{"formula": "Zr6OsBi2", "sg": "#189", "xc": "r2SCAN meta-GGA", "heat of formation [eV atom⁻¹]": -0.44}
{"formula": "LiMgPtAs", "sg": "#216", "xc": "r2SCAN meta-GGA", "heat of formation [eV atom⁻¹]": -0.63}
{"formula": "LiRh6BP3", "sg": "#187", "xc": "DFT (PBE)", "heat of formation [eV atom⁻¹]": -0.63}
{"formula": "CsWF7 (cesium heptafluorotungstate(VI))", "sg": "#205", "xc": "r2SCAN meta-GGA", "heat of formation [eV atom⁻¹]": -3.02}
{"formula": "BaCa(O2)2", "sg": "C2/m", "xc": "r2SCAN+rVV10", "heat of formation [eV atom⁻¹]": -2.13}
{"formula": "SrAgP", "sg": "#194", "xc": "r2SCAN meta-GGA", "heat of formation [eV atom⁻¹]": -0.89}
{"formula": "Li2SrSiO4 (lithium strontium orthosilicate)", "sg": "#152", "xc": "r2SCAN meta-GGA", "heat of formation [eV atom⁻¹]": -2.90}
{"formula": "K2PdBr2F2", "sg": "#8", "xc": "r2SCAN meta-GGA", "heat of formation [eV atom⁻¹]": -1.85}
{"formula": "LiCu2TaO4", "sg": "#15", "xc": "r2SCAN meta-GGA", "heat of formation [eV atom⁻¹]": -1.99}
{"formula": "Hf3Cl10", "sg": "#2", "xc": "r2SCAN+rVV10", "heat of formation [eV atom⁻¹]": -2.07}
{"formula": "LiPaP2", "sg": "#60", "xc": "r2SCAN meta-GGA", "heat of formation [eV atom⁻¹]": -0.98}
{"formula": "ErSeI", "sg": "Pmmn", "xc": "r2SCAN+rVV10", "heat of formation [eV atom⁻¹]": -1.94}
{"formula": "Pd6S", "sg": "P-31c", "xc": "r2SCAN+rVV10", "heat of formation [eV atom⁻¹]": -0.15}
{"formula": "CsAgTe", "sg": "#129", "xc": "r2SCAN+rVV10", "heat of formation [eV atom⁻¹]": -0.73}
{"formula": "LuYS3", "sg": "Pnma", "xc": "r2SCAN meta-GGA", "heat of formation [eV atom⁻¹]": -2.34}
{"formula": "NbSiSb", "sg": "#129", "xc": "rev-vdW-DF2", "heat of formation [eV atom⁻¹]": -0.43}
{"formula": "KBi2Po2", "sg": "#166", "xc": "r2SCAN+rVV10", "heat of formation [eV atom⁻¹]": -0.23}
{"formula": "MAX-phase Zr2InN", "xc": "r2SCAN meta-GGA", "heat of formation [eV atom⁻¹]": -1.23}
{"formula": "YFe2Al10", "sg": "#63", "xc": "DFT (PBEsol)", "heat of formation [eV atom⁻¹]": -0.36}
{"formula": "Ra2P2S6", "sg": "#166", "xc": "r2SCAN+rVV10", "heat of formation [eV atom⁻¹]": -1.36}
{"formula": "Sn3IrBO3", "sg": "#146", "xc": "r2SCAN+rVV10", "heat of formation [eV atom⁻¹]": -1.39}
{"formula": "TlPb3S3F", "sg": "#156", "xc": "r2SCAN+rVV10", "heat of formation [eV atom⁻¹]": -0.95}
{"formula": "RuH3", "sg": "#221", "xc": "r2SCAN meta-GGA", "heat of formation [eV atom⁻¹]": 0.30}
{"formula": "TlBa2TaO6", "sg": "#87", "xc": "r2SCAN meta-GGA", "heat of formation [eV atom⁻¹]": -2.68}